First-principles data

compound & symmetry & case & method & remark & result \\
\hline
bare Mo(110) & - & O atom (bonded to C and Si, and to Mo of the surface; one of 3 alike) of intact adsorbed Si(nPr)(OMe)3, coverage 0.65 per nm² & PBEsol ΔSCF on r²SCAN+rVV10 geometries & its lab check passed, but had no case like this; at best metastable, as a reacted form is lower & BE(O 1s) relative to the Fermi edge with single-line experimental calibration 533.49 eV \\
ordered Hf$_{0.5}$Zr$_{0.5}$O$_2$ & Pc & defect pair of an aluminum-on-zirconium substitution and an yttrium-on-zirconium substitution, polar orthorhombic phase, Hf and Zr in alternate (001) planes, charge -1, spin 1/2, about C1 symmetry, nucleus: O with 1 Hf at 2.05 Å, 1 Zr at 2.12 Å and 1 Y at 2.14 Å, 2.93 Å from the atom with the most spin & DD-PBE0 on HSE06 geometries & this charge is never the stable one & isotropic ¹⁷O HFCC -3.74 MHz; ¹⁷O dipolar hyperfine coupling T (A∥ = a$_{iso}$ + 2T) -3.89 MHz; ¹⁷O nuclear quadrupole coupling e²Qq/h 1.47 MHz; atomic spin population (Voronoi partitioning) 0.021 electrons \\
H-terminated Si(100)-(2×1), one H per dimer atom, with 3.4 HF per nm² adsorbed & - & reaction HF(g) → HF(surface, split or whole), 1.18 nm² slab cell & RPBE//r²SCAN+rVV10 & r2SCAN+rVV10 missed its lab check on metals; a rebuilt layer, which a real surface needn't reach & average reaction energy from 2.5 per nm² to this coverage -0.74 eV \\
a-GaZnO (Ga:Zn = 2:1) & - & O atom (bonded to 2 Ga and 1 Zn; 3.65 Å from the defect) at an O vacancy holding one H (charge +1; as H on metal; the missing O was bonded to 2 Ga and 1 Zn; nearest metals Ga at 1.9 Å, Zn at 2.0 Å, Ga at 2.5 Å, Ga at 2.5 Å and Zn at 3.5 Å) & r²SCAN & not checked against measurements; a learned potential made the glass; includes a lasting rearrangement of the glass; without the cell's charged background, about 0.2 eV higher per unit of positive charge; with the core hole its sign may differ & initial-state O 1s core-level shift (CLS) from the mean O binding energy in the defect-free film -0.03 eV; defect-induced initial-state shift in the O 1s binding energy of the same atom 0.25 eV \\
RhAl & Pm-3m & Si on Rh's site & r²SCAN & - & partial charge on silicon from Bader analysis -1.29 e; local magnetic moment on Si 0 Bohr magnetons; defect relaxation volume 3.5 Å³; minimum Si-Al distance 2.61 Å; minimum Si-Rh distance 2.96 Å \\
H$_3$O⁺-assisted cleavage of the Si–N bond by HF in water for the SiF$_3$-N(CH$_3$)$_2$ cluster model of SiCN & - & associative mechanism, 3 additional explicit waters, preformed etchant complex at 1 mol/L & r²SCAN-D4/SMD//B3LYP-D4 & this method missed its lab check & ΔG of the product complex vs. separated reactants (25 °C) -121.1 kJ mol⁻¹ \\
C-site N near the boundary between SiO$_2$ and polar-face 4H-SiC & - & 3.9 Å deep in 4H-SiC, interface 1, Si-face (0001) 4H-SiC/SiO$_2$ & r²SCAN & one site in one model; one charge is only metastable; the same calculation in HSE06 missed its lab check & ε(+1/0) − E$_{VBM}$, 4H-SiC 2.81 eV; ε(+1/-1) − E$_{VBM}$, 4H-SiC 2.73 eV; ε(0/-1) − E$_{VBM}$, 4H-SiC 2.65 eV \\
amorphous InGaZnO4 with 6.9 OH per nm² & - & band of the O-H stretch of OH bonded to Ga (one mode per cell) at the reacting site before the step O-SiH2(NEt2)* + H2O → O-SiH2(OH)* + HNEt2 (earlier: SiH2(NEt2)2 binds at O-H and loses NEt2 as HNEt2), 1.2 nm² cell & PBEsol & not checked against measurements; one small patch, and a learned potential made the glass & infrared intensity per cell for polarization perpendicular to the surface 2.8 km/mol \\
rutile TiO2 & P42/mnm & Tc on Ti's site, charge -1, spin 1, about D2h symmetry, nucleus: Ti with 6 O at 1.92 to 1.98 Å, 3.6 Å from the atom with the most spin, mean of 4 alike & HSE06 & - & atomic spin population (Voronoi partitioning) 0.003 electrons; d-orbital spin population in the atom's PAW sphere 0.003 electrons \\
amorphous In-Ga-Zn oxide (In:Ga:Zn = 1:4:1) & - & In atom (bonded to 6 O; 3.84 Å from the defect) at an O vacancy with one H 2.5 Å away (charge +1; as H on metal; the missing O was bonded to 3 Ga; the metals nearest to the vacant site are Ga at 1.8 Å, Ga at 2.2 Å, Ga at 2.3 Å, Zn at 2.8 Å and Ga at 3.1 Å) & HSE06 on r²SCAN geometries & such values missed their lab check, which had only other elements; a learned potential made the glass & ¹¹⁵In NMR quadrupolar coupling parameter C_Q -132 MHz \\
Cu & Fm-3m & V-N pair (V on Cu's site and interstitial N), 108-site supercell & r²SCAN & - & V–N separation in the most stable configuration found 1.76 Å \\
V_Si near the interface of Hf$_{0.5}$Zr$_{0.5}$O$_2$ over SiO$_2$ on Si(001) & - & 1.7 Å into the Si from interface 1, upper (001) face of Si against SiO$_2$, site bonded to 4 Si, E$_F$ at the Si VBM, vs. Si & HSE06 & one site in one model; a nearby site is lower; a lower state of another sort isn't counted; includes a wider rearrangement of the stack; not converged with the cell's size; not checked against measurements & ΔE$_f$, charge state -2 5.47 eV \\
amorphous gallium zinc oxide (1:1 Ga:Zn) with one O replaced by F & - & O site originally coordinated by Ga (1.91 Å) and three Zn (1.98, 2.00 and 2.02 Å) & HISS & a learned potential made the glass; not checked against measurements; one site in one model & Fermi level, counted upwards from the conduction band minimum, at which the ion takes two electrons and parts into a neutral O vacancy and a distant ion (charge +1) 0.51 eV \\
hydroxylated β-Ga$_2$O$_3$(010) surface (5.8 terminal OH nm⁻², 5.8 bridging OH nm⁻²) & - & reaction O-H* + WF6 → O-WF5* + HF (first ligand exchange), in-plane supercell area 1.37 nm² & transition-state theory on HSE06-D3(BJ)//r²SCAN+rVV10 & r2SCAN+rVV10 missed its lab check on barriers; a higher saddle may lie on the way; a lower path may exist & common logarithm of the barrier-crossing frequency per free site, in s⁻¹, from the gas at 1 Torr and 300 °C 4.4; common logarithm of the barrier-crossing frequency per free site, in s⁻¹, from the gas at 1 Torr and 400 °C 3.8 \\
alpha-quartz GeO$_2$ & P3$_1$21 & defect pair of a fluorine-on-oxygen substitution and a silicon-on-germanium substitution, charge 0, spin 1/2, about C1 symmetry, nucleus: Ge with 3 O at 1.77 to 1.78 Å, with the most spin & DD-PBE0 on HSE06 geometries & this charge is never the stable one & ⁷³Ge NQCC (eQV_zz/h) -8.90 MHz; atomic spin population (Voronoi partitioning) 0.515 electrons \\
Al2 Au1 & Fm-3m & sulfur interstitial migration, resting configuration: S substitutes for Au and expels it, in S$_2$ gas at 1 bar, ideal dilute solution without compound formation & r²SCAN + harmonic transition-state theory & not checked against measurements; the lowest interstitial has a host atom off its site, which may take a high barrier to reach; in the undisturbed crystal it would dissolve less, bind to vacancies more strongly and perhaps move faster & log₁₀[Φ/(atoms m⁻¹ s⁻¹)] at 100 °C -7.0; log₁₀[Φ/(atoms m⁻¹ s⁻¹)] at 400 °C 4.4; log₁₀[Φ/(atoms m⁻¹ s⁻¹)] at 800 °C 9.9 \\
gaseous ZnEtCl & - & name: chloro(ethyl)zinc & binary-encounter-Bethe (BEB) theory on G0W0 levels//ωB97X-D3(BJ) & this method missed its lab check & maximum of the total ionization cross section σ$_{ion}$(E) for electron collisions 12.3 Å² \\
the reaction Ni(Me-amd)2* → Ni(Me-amd)* + Me-amd* on Al/Ni-terminated NiAl(110) precovered with 2.4 Me-amd per nm² & - & 1.64 nm² cell, Me-amd: N,N'-dimethylacetamidinate & harmonic transition-state theory on rev-vdW-DF2 & this method missed its lab check on clean surfaces' barriers; an adsorbed state may be short-lived; the barrier may be far too high, as the path may not begin at the reactant's lowest pose; the saddle has no imaginary mode on a rigid slab; may be too fast, as any rise to the separated fragments isn't counted & decadic logarithm of the forward rate coefficient in s⁻¹ at 200 °C 7.7; decadic logarithm of the forward rate coefficient in s⁻¹ at 300 °C 8.8; decadic logarithm of the forward rate coefficient in s⁻¹ at 400 °C 9.6 \\
slab model of the monoclinic ZrO$_2$ (-111) surface (P21/c, free-standing, 6 cation layers) & - & Ga-doped in the first subsurface cation layer, 2 Ga on Zr sites and 1 oxygen vacancy per 44 Å², unpassivated & r²SCAN on r²SCAN+rVV10 geometries & not checked against measurements & Ga solution energy with β-Ga$_2$O$_3$ as the Ga source and monoclinic ZrO$_2$ as the sink 1.017 eV per Ga; Δ(E$_{vac}$,near − E$_{vac}$,far) on doping (faces near to and far from the dopants) 0.11 eV \\
amorphous In-Zn oxide (In:Zn = 1:5) & - & O atom (bonded to 1 In and 3 Zn at 1.94 to 2.17 Å), defect-free, quenched sample 4 & LAK on r²SCAN geometries & such values missed their lab check; a learned potential made the glass; the sign means little, as η is near 1 & ¹⁷O NMR quadrupolar coupling parameter C_Q 2.49 MHz \\
the reactant complex of the gas-phase protolysis Nb(CH3O)Cl4 + CH3OH → Nb(CH3O)2Cl3 + HCl & - & singlet & r²SCAN-D4//ωB97X-D3(BJ) & not checked against measurements & enthalpy at 298 K with respect to the infinitely separated reactants -79.3 kJ mol⁻¹ \\
second transition state in the aqueous cleavage of the Zn-O bond of Zn(OH)(H2O)2-OZn(OH)(H2O)2 (a cluster model of an oxide of In, Ga, Zn or Sn, such as IGZO or ITO) by HF2⁻ & - & 3 further explicit waters, etchant at 1 mol/L, a path on which the metal first binds the new group; at this point: Zn-F forms & ωB97M-V/SMD//B3LYP-D4 & - & Zn-O Wiberg bond order (bond to the leaving group) 0.20; IAO atomic charge at the Zn centre 1.56 e; partial charge on the leaving oxygen from intrinsic atomic orbital analysis -1.15 e; WBI of the forming Zn–F bond 0.05 \\
zircon-type HfSiO$_4$ & - & iron at an interstitial site & r²SCAN & - & nearest-neighbour distance d$_{NN}$ of Fe (neighbour: O), charge +2 1.98 Å; nearest-neighbour distance d$_{NN}$ of Fe (neighbour: O), charge +1 2.00 Å; nearest-neighbour distance d$_{NN}$ of Fe (neighbour: O), charge 0 1.99 Å; nearest-neighbour distance d$_{NN}$ of Fe (neighbour: O), charge -1 1.94 Å; nearest-neighbour distance d$_{NN}$ of Fe (neighbour: O), charge -2 1.96 Å \\
Ru dissolved interstitially in a-SiCN:H with 21% H & - & mean of per-cell minimum-energy sites & HSE06 on r²SCAN geometries & not checked against measurements; the glass is a bond-switching model; charge or spin leaves the guest in some cells; the guest binds to a flaw of the glass in some cells; this method may prefer other sites; inside a band & transition level ε(3+/2+) measured from the VBM -0.77 eV \\
α-Al$_2$O$_3$ & R-3c & defect pair of a carbon-on-oxygen substitution and an oxygen vacancy, spin state with total moment 1 μB for defect charge -1 and 0 μB for defect charge -2, metastable form of the defect at charge -1 & DD-r²SCAN & such values missed their lab check & 0 K emission peak width (FWHM) for capture of a CBM electron by the -1 charge state 0.76 eV; spectral width of the emission at T = 0 K (h⁺ capture, initial q = -2) 0.72 eV \\
C-type Y$_2$O$_3$ & - & fluorine-on-oxygen substitution, spin state with total moment 1 μB for defect charge 0 and 0 μB for defect charge -1, metastable form of the defect at charge 0 & HSE06 & it has rearranged away from the named sites & mass-weighted atomic displacement between the relaxed 0 and -1 charge states 1.98 amu^½ Å; maximum displacement of any atom between the q = 0 and q = -1 geometries 0.17 Å \\
Al1 N1 & - & defect pair of a calcium-on-aluminum substitution and a sulfur-on-nitrogen substitution, charge +1, spin 1/2, about Cs symmetry, nucleus: Ca with 4 N at 2.16 to 2.47 Å and 1 S at 2.47 Å, part of the defect, 2.18 Å from the atom with the most spin & HSE06 & - & ⁴³Ca quadrupolar coupling constant C$_Q$ 3.53 MHz; asymmetry parameter η 0.65; atomic spin population (Voronoi partitioning) 0.046 electrons; PAW-sphere s spin population of the atom 0.002 electrons; PAW-sphere p spin population of the atom 0.016 electrons; d-orbital spin population in the atom's PAW sphere 0.029 electrons \\
amorphous In-Ga-Zn oxide (In:Ga:Zn = 3:2:1) & - & O atom (bonded to 2 In and 2 Ga; 2.59 Å from the defect) at an O vacancy holding one H (charge +1; as H on metal; the missing O was bonded to 2 In, 1 Ga and 1 Zn; nearest metals Ga at 1.8 Å, Zn at 2.1 Å, In at 2.2 Å, In at 2.5 Å and In at 3.4 Å) & r²SCAN & not checked against measurements; a learned potential made the glass; without the cell's charged background, about 0.2 eV higher per unit of positive charge; with the core hole its sign may differ & initial-state O 1s core-level shift (CLS) from the mean O binding energy in the defect-free film 0.16 eV; defect-induced initial-state shift in the O 1s binding energy of the same atom 0.30 eV \\
solid Cu(C5H2F7N2)2 (C5H2F7N2 has SMILES N=C(C(F)=C([NH-])C(F)(F)F)C(F)(F)F) & - & molecular crystal in the P21/c structure, primitive cell of 4 formula units & r²SCAN+rVV10//rev-vdW-DF2 & the same calculation in rev-vdW-DF2 missed its lab check on differences between like compounds; melting and decomposition are ignored & decadic logarithm of the saturation pressure p$_{sat}$ in Pa at 25 °C -7.4; decadic logarithm of the saturation pressure p$_{sat}$ in Pa at 50 °C -5.5; decadic logarithm of the saturation pressure p$_{sat}$ in Pa at 100 °C -2.5; decadic logarithm of the saturation pressure p$_{sat}$ in Pa at 150 °C -0.1; subl. temp. (VP = 1 mmHg) 487 K \\
O1 Zn1 & - & defect pair of a copper-on-zinc substitution and lithium at an interstitial site, charge +1, spin 1/2, about C1 symmetry, nucleus: O with 1 Cu at 1.89 Å and 3 Zn at 1.98 to 2.04 Å, 1.89 Å from the atom with the most spin & HSE06 & - & PAW-sphere p spin population of the atom 0.061 electrons \\
second transition state in the aqueous oxidation of the Si-Si bond of SiH(OSiH3)(SiH3)-SiH3 (a cluster model of silicon's native oxide) by peracetic acid with HF & - & 3 further explicit waters, etchant at 1 mol/L, its parts already together, multistep oxidation; at this point: Si-O forms, Si-Si breaks, O-O breaks and H transfer & ωB97M-V/SMD//B3LYP-D4 & - & Wiberg bond order (WBO) of the silicon–silicon bond to the leaving group 0.79; IAO atomic charge at the Si centre 0.82 e; partial charge on the leaving silicon from intrinsic atomic orbital analysis 0.34 e \\
near-interface V_O–F defect in the a-Al$_2$O$_3$/β-Ga$_2$O$_3$(-201) stack & - & at a depth of 5.0 Å in amorphous Al$_2$O$_3$ from interface 1 & r²SCAN & one site in one model; a lower structure may be missing; not checked against measurements & binding energy (positive if bound) relative to interstitial F 5.2 Å into the amorphous Al2O3 (Fermi level at the VBM of β-Ga2O3) 2.50 eV; binding energy (positive if bound) relative to interstitial F 5.2 Å into the amorphous Al2O3 (Fermi level at mid-gap of β-Ga2O3) 2.50 eV; binding energy (positive if bound) relative to interstitial F 5.2 Å into the amorphous Al2O3 (Fermi level at the CBM of β-Ga2O3) 2.50 eV \\